First-principles data

| formula | space group | method | interlayer sliding barrier [meV Å⁻²] | sliding barrier ΔE_slide (larger value if there are two inequivalent gaps) [meV Å⁻²] |
|---|---|---|---|---|
| Y4C2Se | R-3m | rev-vdW-DF2 | 8.72 | 8.72 |